Simulation summary

Formula  Symmetry  Method  Result
rhombohedral SrMgS2O8  R-3  r2SCAN  n-type DOS effective mass 0.49 m_e; effective DOS Nc (T = 300 K) 8.6e+18 cm⁻³; energy separation between the two lowest conduction bands 1.40 eV; valence-band hole effective mass 6.6 m_e; valence band DOS mass 11 m_e; hole effective density of states (Nv) at 300 K 9.6e+20 cm⁻³
monoclinic CaAg2Se2O6  C2/m  r2SCAN  n-type DOS effective mass 0.80 m_e; effective DOS Nc (T = 300 K) 1.8e+19 cm⁻³; energy separation between the two lowest conduction bands 2.26 eV; valence-band hole effective mass 2.1 m_e; valence band DOS mass 3.1 m_e; hole effective density of states (Nv) at 300 K 1.4e+20 cm⁻³
monoclinic RbNbCl6 (rubidium niobium chloride)  C2/c  r2SCAN+rVV10  n-type DOS effective mass 4.8 m_e; effective DOS Nc (T = 300 K) 2.6e+20 cm⁻³; energy separation between the two lowest conduction bands 0.00 eV; valence-band hole effective mass 6.5 m_e; valence band DOS mass 17 m_e; hole effective density of states (Nv) at 300 K 1.8e+21 cm⁻³
orthorhombic La3AsSe6  Cmc21  r2SCAN+rVV10  n-type DOS effective mass 2.0 m_e; effective DOS Nc (T = 300 K) 7.1e+19 cm⁻³; energy separation between the two lowest conduction bands 0.17 eV; valence-band hole effective mass 1.1 m_e; valence band DOS mass 1.8 m_e; hole effective density of states (Nv) at 300 K 6.3e+19 cm⁻³
Rb2PbSnBi2  P3m1  r2SCAN+rVV10  n-type DOS effective mass 0.59 m_e; effective DOS Nc (T = 300 K) 1.1e+19 cm⁻³; energy separation between the two lowest conduction bands 0.19 eV; valence-band hole effective mass 0.24 m_e; valence band DOS mass 0.82 m_e; hole effective density of states (Nv) at 300 K 1.9e+19 cm⁻³
cubic intermetallic Zr3Ni3Bi4  I-43d  r2SCAN  n-type DOS effective mass 0.89 m_e; effective DOS Nc (T = 300 K) 2.1e+19 cm⁻³; energy separation between the two lowest conduction bands 0.00 eV; valence-band hole effective mass 1.5 m_e; valence band DOS mass 7.5 m_e; hole effective density of states (Nv) at 300 K 5.2e+20 cm⁻³
triclinic Li2UMoO6 (lithium uranium molybdenum oxide)  P1  r2SCAN+U  n-type DOS effective mass 24 m_e; effective DOS Nc (T = 300 K) 2.9e+21 cm⁻³; energy of the next same-spin conduction band above the lowest conduction band 0.03 eV; valence-band hole effective mass 16 m_e; valence band DOS mass 17 m_e; hole effective density of states (Nv) at 300 K 1.7e+21 cm⁻³
trigonal CsRb2Bi2Br9 (cesium rubidium bismuth bromide)  P-3m1  r2SCAN+rVV10  n-type DOS effective mass 0.42 m_e; effective DOS Nc (T = 300 K) 6.8e+18 cm⁻³; energy separation between the two lowest conduction bands 0.47 eV; valence-band hole effective mass 1.2 m_e; valence band DOS mass 3.0 m_e; hole effective density of states (Nv) at 300 K 1.3e+20 cm⁻³
monoclinic ZrN2H4F2  C2/m  r2SCAN+rVV10  n-type DOS effective mass 3.9 m_e; effective DOS Nc (T = 300 K) 1.9e+20 cm⁻³; energy separation between the two lowest conduction bands 1.32 eV; valence-band hole effective mass 0.97 m_e; valence band DOS mass 4.1 m_e; hole effective density of states (Nv) at 300 K 2.1e+20 cm⁻³
Fr2TlZrOF5  I4mm  r2SCAN  n-type DOS effective mass 2.0 m_e; effective DOS Nc (T = 300 K) 7.1e+19 cm⁻³; energy separation between the two lowest conduction bands 0.31 eV; valence-band hole effective mass 1.1 m_e; valence band DOS mass 5.8 m_e; hole effective density of states (Nv) at 300 K 3.5e+20 cm⁻³
trigonal Cs2NaCrBr6 (cesium sodium chromium bromide)  P-3m1  r2SCAN+U+rVV10  n-type DOS effective mass 6.4 m_e; effective DOS Nc (T = 300 K) 4e+20 cm⁻³; energy of the next same-spin conduction band above the lowest conduction band 0.08 eV; valence-band hole effective mass 1.8 m_e; valence band DOS mass 1.8 m_e; hole effective density of states (Nv) at 300 K 5.9e+19 cm⁻³
triclinic C10H10Br2N2O3  P-1  r2SCAN+rVV10  n-type DOS effective mass 6.7 m_e; effective DOS Nc (T = 300 K) 4.4e+20 cm⁻³; energy separation between the two lowest conduction bands 0.14 eV; valence-band hole effective mass 3.4 m_e; valence band DOS mass 4.3 m_e; hole effective density of states (Nv) at 300 K 2.2e+20 cm⁻³
monoclinic C16H13Br2NO  P21/m  r2SCAN+rVV10  n-type DOS effective mass 4.0 m_e; effective DOS Nc (T = 300 K) 2e+20 cm⁻³; energy separation between the two lowest conduction bands 0.08 eV; valence-band hole effective mass 4.7 m_e; valence band DOS mass 5.6 m_e; hole effective density of states (Nv) at 300 K 3.3e+20 cm⁻³
orthorhombic Ba3PN  Pmc21  r2SCAN+rVV10  n-type DOS effective mass 0.56 m_e; effective DOS Nc (T = 300 K) 1.1e+19 cm⁻³; energy separation between the two lowest conduction bands 0.12 eV; valence-band hole effective mass 1.9 m_e; valence band DOS mass 5.1 m_e; hole effective density of states (Nv) at 300 K 2.8e+20 cm⁻³
monoclinic YbSiN2  P21/c  r2SCAN  n-type DOS effective mass 0.46 m_e; effective DOS Nc (T = 300 K) 7.8e+18 cm⁻³; energy separation between the two lowest conduction bands 0.42 eV; VB1–VB2 splitting 0.00 eV
tetragonal NaSe2 (sodium selenide)  I-42d  r2SCAN+rVV10  n-type DOS effective mass 4.2 m_e; effective DOS Nc (T = 300 K) 2.2e+20 cm⁻³; energy separation between the two lowest conduction bands 0.00 eV; valence-band hole effective mass 6.2 m_e; valence band DOS mass 16 m_e; hole effective density of states (Nv) at 300 K 1.6e+21 cm⁻³
zircon-type HoAsO4  -  r2SCAN  n-type DOS effective mass 0.46 m_e; effective DOS Nc (T = 300 K) 7.7e+18 cm⁻³; energy separation between the two lowest conduction bands 1.95 eV; valence-band hole effective mass 3.1 m_e; valence band DOS mass 5.4 m_e; hole effective density of states (Nv) at 300 K 3.2e+20 cm⁻³
rhombohedral Pb7TeO13  R3m  r2SCAN  n-type DOS effective mass 0.52 m_e; effective DOS Nc (T = 300 K) 9.4e+18 cm⁻³; energy separation between the two lowest conduction bands 0.76 eV; valence-band hole effective mass 3.6 m_e; valence band DOS mass 11 m_e; hole effective density of states (Nv) at 300 K 9e+20 cm⁻³
monoclinic LuRbGeSe3  P21/m  r2SCAN+rVV10  n-type DOS effective mass 1.4 m_e; effective DOS Nc (T = 300 K) 4.3e+19 cm⁻³; energy separation between the two lowest conduction bands 0.84 eV; valence-band hole effective mass 0.91 m_e; valence band DOS mass 3.4 m_e; hole effective density of states (Nv) at 300 K 1.6e+20 cm⁻³
monoclinic Li2Be2S3 (lithium beryllium sulfide)  C2/c  r2SCAN  n-type DOS effective mass 1.4 m_e; effective DOS Nc (T = 300 K) 4.2e+19 cm⁻³; energy separation between the two lowest conduction bands 0.24 eV; valence-band hole effective mass 0.94 m_e; valence band DOS mass 1.2 m_e; hole effective density of states (Nv) at 300 K 3.4e+19 cm⁻³
rhombohedral CeLiTeSe  R3m  r2SCAN+rVV10  n-type DOS effective mass 3.6 m_e; effective DOS Nc (T = 300 K) 1.7e+20 cm⁻³; energy of the next same-spin conduction band above the lowest conduction band 0.02 eV; valence band DOS mass 29 m_e; hole effective density of states (Nv) at 300 K 3.9e+21 cm⁻³; energy separation to the next valence band of the same spin 0.97 eV
monoclinic C10H7FN2O2  P21  r2SCAN+rVV10  n-type DOS effective mass 4.9 m_e; effective DOS Nc (T = 300 K) 2.7e+20 cm⁻³; energy separation between the two lowest conduction bands 0.00 eV; valence-band hole effective mass 28 m_e; valence band DOS mass 20 m_e; hole effective density of states (Nv) at 300 K 2.3e+21 cm⁻³
Na2PbNpO6  P21/c  r2SCAN  n-type DOS effective mass 3.0 m_e; effective DOS Nc (T = 300 K) 1.3e+20 cm⁻³; energy of the next same-spin conduction band above the lowest conduction band 0.08 eV; valence band DOS mass 37 m_e; hole effective density of states (Nv) at 300 K 5.6e+21 cm⁻³; energy separation to the next valence band of the same spin 0.37 eV
triclinic FeNbF6 (iron niobium fluoride)  P-1  r2SCAN+U  n-type DOS effective mass 7.1 m_e; effective DOS Nc (T = 300 K) 4.8e+20 cm⁻³; energy of the next same-spin conduction band above the lowest conduction band 0.06 eV; ΔE from CBM to opposite-spin CBM 0.56 eV; valence-band hole effective mass 7.5 m_e; valence band DOS mass 4.4 m_e
ScAm2TaO7  Imma  r2SCAN  n-type DOS effective mass 7.6 m_e; effective DOS Nc (T = 300 K) 5.2e+20 cm⁻³; energy of the next same-spin conduction band above the lowest conduction band 0.01 eV; ΔE from CBM to opposite-spin CBM 1.61 eV; valence-band hole effective mass 2.0 m_e; valence band DOS mass 1.3 m_e
monoclinic Sr3CoNb2O9 (strontium cobalt niobium oxide)  C2/m  r2SCAN+U  n-type DOS effective mass 0.90 m_e; effective DOS Nc (T = 300 K) 2.2e+19 cm⁻³; energy of the next same-spin conduction band above the lowest conduction band 0.22 eV; valence-band hole effective mass 8.6 m_e; valence band DOS mass 10 m_e; hole effective density of states (Nv) at 300 K 8.1e+20 cm⁻³
monoclinic K2FeNp3O12 (potassium iron neptunium oxide)  C2/m  r2SCAN  n-type DOS effective mass 26 m_e; effective DOS Nc (T = 300 K) 3.4e+21 cm⁻³; energy of the next same-spin conduction band above the lowest conduction band 0.48 eV; ΔE from CBM to opposite-spin CBM 0.05 eV; valence band DOS mass 20 m_e; hole effective density of states (Nv) at 300 K 2.2e+21 cm⁻³
monoclinic BaLa2IrO8  P2/m  r2SCAN  n-type DOS effective mass 14 m_e; effective DOS Nc (T = 300 K) 1.4e+21 cm⁻³; energy of the next same-spin conduction band above the lowest conduction band 0.00 eV; valence-band hole effective mass 3.6 m_e; valence band DOS mass 5.9 m_e; hole effective density of states (Nv) at 300 K 3.6e+20 cm⁻³
monoclinic BaLaBr5 (barium lanthanum bromide)  C2/c  r2SCAN+rVV10  n-type DOS effective mass 29 m_e; effective DOS Nc (T = 300 K) 4e+21 cm⁻³; energy separation between the two lowest conduction bands 0.00 eV; valence-band hole effective mass 1.2 m_e; valence band DOS mass 1.2 m_e; hole effective density of states (Nv) at 300 K 3.4e+19 cm⁻³
tetragonal SrBaH2Cl2  P4mm  r2SCAN  n-type DOS effective mass 0.58 m_e; effective DOS Nc (T = 300 K) 1.1e+19 cm⁻³; energy separation between the two lowest conduction bands 0.95 eV; valence-band hole effective mass 5.6 m_e; valence band DOS mass 8.8 m_e; hole effective density of states (Nv) at 300 K 6.6e+20 cm⁻³
orthorhombic SrTb2S4 (strontium terbium sulfide)  Pnma  r2SCAN  n-type DOS effective mass 0.61 m_e; effective DOS Nc (T = 300 K) 1.2e+19 cm⁻³; energy separation between the two lowest conduction bands 0.26 eV; valence-band hole effective mass 0.99 m_e; valence band DOS mass 1.4 m_e; hole effective density of states (Nv) at 300 K 4.2e+19 cm⁻³
monoclinic Na2AgMgF6 (sodium silver magnesium fluoride)  P21/c  r2SCAN  n-type DOS effective mass 29 m_e; effective DOS Nc (T = 300 K) 3.9e+21 cm⁻³; energy of the next same-spin conduction band above the lowest conduction band 0.00 eV; valence band DOS mass 34 m_e; hole effective density of states (Nv) at 300 K 5e+21 cm⁻³; energy separation to the next valence band of the same spin 0.00 eV